HfSi(210) surface reaction SiBr2I* → SiBrI* + Br* (Si-terminated slab, cell edges b < c < a) by harmonic transition-state theory on r2SCAN+rVV10//rev-vdW-DF2 (remark: the same calculation in rev-vdW-DF2 missed its lab check on barriers) -> log10 of the forward rate constant in s⁻¹ at 200 °C 11.5, log10 of the forward rate constant in s⁻¹ at 300 °C 11.7, log10 of the forward rate constant in s⁻¹ at 400 °C 11.8, log10(k_rev/s⁻¹) at 300 °C, per site at unit coverages 7.7
monoclinic B4C (Cm), F_i center, chemical potentials referenced to the elemental phases by rev-vdW-DF2 with HSE06 band edges (remark: a lower state may be missing; not checked against measurements) -> formation energy for EF in the middle of the band gap 0.47 eV, ground-state defect charge for EF − EV = Eg/2 1 e
gas-phase ion-pair formation e⁻ + GaMe(NH3) → Ga(NH3)⁺ + CH3⁻ + e⁻ by CCSD(T)//ωB97X-D3(BJ) (remark: not checked against measurements) -> thermochemical threshold Eth(0 K) 7.56 eV
gas-phase dissociative ionization e⁻ + GeH3Me → GeH2Me⁺ + H + 2 e⁻ by B2GP-PLYP-D3(BJ)//ωB97X-D3(BJ) (remark: not checked against measurements) -> thermochemical threshold Eth(0 K) 10.78 eV
tetragonal CoGa3 (P42/mnm), r2SCAN-relaxed structure by DFT (PBEsol) -> Sharvin conductance per unit area through the (001) plane 0.238 ×10¹⁵ S/m², Sharvin conductance per unit area through the (100) plane 0.215 ×10¹⁵ S/m², Sharvin conductance per unit area through the (110) plane 0.201 ×10¹⁵ S/m², Sharvin conductance per unit area through the (101) plane 0.214 ×10¹⁵ S/m², Sharvin conductance per unit area through the (111) plane 0.216 ×10¹⁵ S/m²
clean surface of InGaZnO4 in the amorphous phase, surface O atom (bonded to O and 2 Ga; 2.4 Å below the adsorbate-free surface's top heavy atom; one of 2 alike) beside reacted XeF2 (split into Xe (on Zn) and 2 × F (on Ga)), θ = 0.86 nm⁻² by r2SCAN+rVV10 (remark: one small patch, and a learned potential made the glass; other products may be lower) -> interatomic distance between bonded O atoms 1.52 Å, shortest O–Ga bond 1.88 Å, length of the longest oxygen–gallium bond 2.12 Å
V_O defect in the interface region of a-Al2O3 on a-In3GaZn2O8, d_int = 2.6 Å (in a-In3GaZn2O8, from interface #1) by HISS (remark: one site in one model; a metastable level in HSE06; the glass itself may hold the carrier; the defect moves or rebonds away from this site; a lower structure may be missing; the same calculation in HSE06 missed its lab check) -> thermodynamic transition level ε(+2/+1) relative to the valence band maximum of amorphous In3GaZn2O8 2.74 eV
surface-bound Mo(HCl)NCl4 on (001)-oriented, Mo/N-terminated beta-phase Mo2N by rev-vdW-DF2 (remark: this method missed its lab check) -> formation energy taking Mo(s), HCl(g), NH3(g) and H2(g) as the reference states -6.09 eV
cubic W (Im-3m), C atoms dispersed at random in the lattice interstices, 6.0 defects per 100 lattice sites by DFT (PBEsol) -> RMS atomic displacement from lattice sites 0.15 Å, largest principal strain against the perfect crystal at equal volume (in any cell, uncertain by up to 2 points) 0.7 %, average number of W neighbors per interstitial atom 6
Si vacancy on the Si termination of C54-phase TiSi2(111), ideal cut, with a the shortest axis and c the longest by PBEsol + transition-state theory with r2SCAN vibrations (remark: the same calculation in r2SCAN missed its lab check on pure metals' adatoms; another, rearranged cut of this plane is lower; the path runs obliquely to this direction) -> base-10 logarithm of the defect diffusion coefficient (cm²/s) parallel to [-110] at 300 °C -14.3, log10(δD_s / cm³ s⁻¹) at 100 °C along [-110], stoichiometric crystal -36.3, log10(δD_s / cm³ s⁻¹) at 300 °C along [-110], stoichiometric crystal -27.6, log10(δD_s / cm³ s⁻¹) at 400 °C along [-110], stoichiometric crystal -25.2
gas-phase reaction BCl3 + H2O2 → BCl2OOH + HCl by CCSD(T)//ωB97X-D3(BJ) (remark: the same calculation in ωB97M-V missed its lab check on activation energies) -> activation enthalpy at 298 K relative to the separated reactants on the singlet surface 53.8 kJ/mol
zinc-blende GaAs (F-43m), Er on Ga's site, neutral, 1e20 defects/cm³, 300 K, relaxation-time approximation by PBEsol (partly with r2SCAN force constants) + T-matrix and Boltzmann transport (remark: the same calculation in r2SCAN missed its lab check; from a small supercell, whose images affect the defect strongly) -> 50% accumulation frequency of the lattice thermal conductivity 2.0 THz, phonon mean free path at 50% cumulative thermal conductivity 81 nm